DFT-r2SCAN run on tetragonal K4AgAuBr10 (space group P4mm) finished: formation enthalpy = -1.2 eV atom⁻¹
DFT-r2SCAN run on monoclinic Ga7P4As3 (space group Cm), Hg on the Ga site (site 7 of 7), 1 in 14 finished: substitution energy E_sub = 2.0 eV
WC run on monoclinic Mg3TlInGa3 (space group C2) (remark: doubtful: it includes the strain energy of another functional's geometry) finished: formation energy referenced to the Immm phases of Mg3In2Ga3 and Mg3Tl2Ga3 = 3.692 meV per atom
PBEsol+D3(BJ) run on monoclinic La3LuO6 (space group Cm) (remark: doubtful) finished: hole effective mass (harmonic mean over directions) = 2.437 mₑ
DFT (LDA) run on monoclinic Cs2BeO2 (space group C2/m) finished: conduction-band effective mass = 0.39 mₑ
GAM run on monoclinic Ca2MgWO6(010) (space group P21/c), 8.3 Å film (remark: doubtful: it includes the strain energy of another functional's geometry) finished: γ_surf = 1.2 J/m²
DFT-PBEsol run on monoclinic SnPb5SeTeS4 (space group Pm) finished: formation energy referenced to the Pm phases of SnPb5SeTe5 and SnPb5SeS5 = 24.93 meV per atom
DFT-HSE06 run on α-Ti, substitutional Pt impurity, 1 in 36 finished: average DOS within approximately ±0.4 eV of the Fermi level = 0.731 states/eV per atom
DFT-r2SCAN run on rhombohedral SrHgO2 (space group R-3m), Bi on the Hg site, 1 in 7 finished: total magnetization of the cell = 1 Bohr magnetons, largest atomic spin magnetic moment = 0.271 Bohr magnetons
WC run on triclinic Ge4RuP4 (space group P1) (remark: doubtful: it includes the strain energy of another functional's geometry) finished: formation enthalpy = -0.3 eV atom⁻¹
DFT-r2SCAN run on orthorhombic Cr5Al (space group Cmmm), Si on the Al site, 1 in 4 (remark: doubtful) finished: cell parameter a = 4.174 Å, length of lattice vector b = 12.52 Å, unit-cell parameter c = 2.978 Å, average distance from the dopant site to its 14 nearest neighbors = 2.728 Å, atomic volume change ΔΩ/Ω0 = -2.559 %
r²SCAN+D4 run on triclinic BaZnP2O7 (space group P-1), Lu on the Ba site, 1 in 4 finished: computed largest spacing between adjacent energy levels near the Fermi level = 3.064 eV, computed HOMO-LUMO energy gap ΔEHL = 0.945 eV